DFT results

| compound | symmetry | functional | remark | TO phonon frequency at Γ [cm⁻¹] | measured |
|---|---|---|---|---|---|
| Ca(OH)2 | P-3m1 | RPBE | the highest polar mode's | 3748 | - |
| YbTe | Fm-3m | RPBE | - | 99.8 | zone-centre TO phonon = 98 cm⁻¹ (IR) |
| zinc-blende ZnSe | F-43m | rev-vdW-DF2 | - | 201 | zone-centre TO phonon = 6 THz (zincblende) |
| rock-salt rubidium chloride | - | revTPSS | - | 102 | zone-centre TO phonon = 118 cm⁻¹ (single crystal, far-infrared absorption) |
| rock-salt columbium carbide | - | revPBE+D3 | - | 556 | zone-centre TO phonon = 17 THz (zone-centre optical mode, TO and LO not distinguished) |
| cubic perovskite barium zirconium oxide | - | HSE06 hybrid DFT | the highest polar mode's | 496 | - |
| rock-salt calcium monoselenide | Fm3̄m | vdW-DF-cx | - | 184 | zone-centre TO phonon = 168 cm⁻¹ |
| orthorhombic YFeO3 | Pnma | r2SCAN meta-GGA | the highest polar mode's | 545 | - |
| zircon-type yttrium vanadate | - | r2SCAN meta-GGA | the highest polar mode's | 824 | - |
| rutile zinc(II) fluoride | P4₂/mnm | HSE06 hybrid DFT | the highest polar mode's | 367 | - |
| zinc chromite | Fd3̄m | HSEsol | the highest polar mode's | 630 | - |
| rock-salt CoO | Fm-3m | PBE+D3 | D3 may have made this false; the mean of the levels into which its lower symmetry splits it | 306 | zone-centre TO phonon = 349 cm⁻¹ (infrared) |
| zinc-blende ZnS | F4̄3m | PET-OMat, harmonic, on a structure that the potential relaxed and DFT didn't | - | 260 | zone-centre TO phonon = 271 cm⁻¹ (cubic, 298 K, Raman scattering) |
| titanium(III) nitride | - | DFT (PBE) | - | 506 | - |
| spinel ZnGa2O4 | Fd-3m | B3LYP | the highest polar mode's | 535 | - |
| KTaO3 | Pm-3m | DFT (PBE) | the highest polar mode's | 503 | - |